DFT results

3C-SiC (F-43m) with Mg on 1.56% of the Si sites (7.6×10²⁰ cm⁻³), periodic array of neutral dopants, at the undoped r2SCAN lattice, no spin-orbit coupling; TASK on r²SCAN geometries (remark: not checked against measurements; the valence band edge is ill-defined); computed centroid of the lowest minority-spin in-gap impurity band above the VBM 0.10 eV; computed bottom of the lowest minority-spin impurity band in the gap, above the valence band edge -0.12 eV; computed lowest spin-minority gap impurity band, upper edge above the VBM 0.58 eV; filling fraction of the lowest-lying minority-spin impurity band within the gap 93 %; Mg weight of the lowest minority-spin impurity band in the band gap 5 %; percentage of the lowest-energy minority-spin dopant-induced gap band residing on atoms next to magnesium 46 %